DFT results

compound  symmetry  system  method  remark  result
trigonal Al4Ca3Sn2  P31m, No. 157  neutral vacant Al site (Va_{Al}) (9-fold site), 54-site supercell  HSE  -  N(E) within ~0.4 eV of E_F 0.331 states/eV per atom
CsBiSe2  R-3m  Sb substituting for Bi, 1 in 7  HSE  -  computed maximum bandgap in the neighbourhood of the Fermi energy 1.331 eV; computed E_gap (HOMO-LUMO) 1.331 eV
orthorhombic AlHf3N  Cmcm, No. 63  Bi-on-Hf substitution (Bi_{Hf}) (15-fold site), site fraction 1/18  GGA-PBEsol  -  N(E) within ~0.4 eV of E_F 0.507 states/eV per atom
(101)-oriented tetragonal ordered In0.5Ga0.5Te surface  I4/mcm, No. 140  film thickness 7.8 Å  HISS  -  computed bandgap 0.77 eV
LaY2ScIn4  R-3m  (11-20) surface, 13.1 Å film  HSE  -  work function Φ 3.51 eV
tetragonal Pt12TaY3  P4/mmm, No. 123  neutral vacant Pt site (Va_{Pt}) (site 2 of 5), 32-atom supercell, referenced to the pure elements  r2SCAN+D3(BJ)-ATM  -  formation energy E_f 2.06 eV
monoclinic As2Zn  -  Au-on-Zn substitution (Au_{Zn}) (site 1 of 2), site fraction 1/16  SevenNet-0+D3(BJ) (machine-learned potential)  -  energy of substitution 0.21 eV
monoclinic Cu3La2O6Y  C2/m, No. 12  -  SevenNet-0 (machine-learned potential)  -  volume 17.4 Å³ per atom
trigonal Ga2NiRh3  P-3m1, No. 164  -  GGA-PBEsol  -  formation energy from the elements -0.49 eV atom⁻¹
ReTe2  Pa-3  (001) surface, 13.1 Å film  GGA-PBEsol  -  N(E) within ~0.2 eV of E_F 0.603 states/eV per atom
orthorhombic Pt2PuSi2  Cmme, No. 67  Sb-on-Si substitution (Sb_{Si}) (4-fold site), site fraction 1/12  GGA-PBEsol  not the ground state; doubtful: the result may have an error that comes from the set-up or the analysis  highest spin magnetic moment among all atomic sites 4.954 μB
SnSi5Ge6  P2  neutral Si vacancy (site 1 of 3), 24-atom cell  r²SCAN  -  computed E_gap (HOMO-LUMO) 0.000 eV